Simulation summary

Within r2SCAN, Zn2Ga4Sn [C2/m, monoclinic] is found to have a resistivity times mean free path along worst axis of 10.8 ×10⁻¹⁶ Ω m².